Task: estimate the DFT-r2SCAN result for an ordinary Ge–Ge bond carrying an added F atom near the GeO2/Ge(001) interface, with the GeO2 nitrided (at a depth of 1.1 Å in the Ge from interface 2) (remark: one site in one model; one charge is only metastable; the same calculation in HSE06 missed its lab check).
Answer: transition level above valence band of Ge (+1/0) 0.52 eV